According to HSE06 on r2SCAN geometries, an O atom (of a hydroxyl; neighbours Ga at 1.97 Å (which has 5 O), Ga at 2.08 Å (5 O), Ga at 2.11 Å (5 O); H at 0.990 Å; 0.99 Å from the defect) at interstitial H (charge -1; as a hydroxyl; nearest metals Ga at 2.3 Å, Ga at 2.5 Å, Ga at 2.5 Å, Ga at 2.6 Å and Ga at 2.7 Å) in amorphous 1:4:1 indium-gallium-zinc oxide (remark: such values missed their lab check; a learned potential made the glass; it may ionize in a larger cell; metals trap two of the electrons, and in HSE06 such forms are almost never as stable as charge +1) has a ¹⁷O quadrupole coupling constant (C_Q) of -4.30 MHz and an electric field gradient asymmetry parameter of 0.89.

According to HSE06 on r2SCAN geometries, an O atom (bonded to 1 In and 2 Ga; 3.04 Å from the defect) at interstitial H (charge -1; as H on metal; nearest metals In at 1.9 Å, In at 1.9 Å, Ga at 2.3 Å, In at 3.2 Å and Ga at 3.3 Å) in amorphous In-Ga oxide (In:Ga = 2:1) (remark: such values missed their lab check; a learned potential made the glass; usually not the lowest form at this charge) has a ¹⁷O quadrupole coupling constant (C_Q) of 3.52 MHz.

At the LAK on r2SCAN geometries level, an O atom (bonded to 1 In and 2 Ga; 3.99 Å from the defect) at an O vacancy holding one H (charge -1; as H on metal; the missing O was bonded to 1 In and 2 Ga; nearest metals Ga at 1.8 Å, In at 2.1 Å, Ga at 2.1 Å, Ga at 3.4 Å and Ga at 3.6 Å) in amorphous InGaO_x (In/Ga = 1/5) (remark: such values missed their lab check; a learned potential made the glass; metals trap two of the electrons, and in HSE06 such forms are almost never as stable as charge +1) shows a ¹⁷O quadrupole coupling constant (C_Q) of 5.11 MHz.

According to HSE06 on r2SCAN geometries, an O atom (bonded to 2 In, 1 Ga and 1 Zn; 3.50 Å from the defect) at an O vacancy holding one H (charge -1; as H on metal; the missing O was bonded to 3 In and 1 Ga; nearest metals Ga at 1.8 Å, In at 2.2 Å, In at 2.4 Å, In at 2.5 Å and Ga at 3.4 Å) in amorphous In-Ga-Zn oxide (In:Ga:Zn = 2:1:2) (remark: such values missed their lab check; a learned potential made the glass; it may ionize in a larger cell; metals trap two of the electrons, and in HSE06 such forms are almost never as stable as charge +1) has a ¹⁷O quadrupole coupling constant (C_Q) of 1.67 MHz.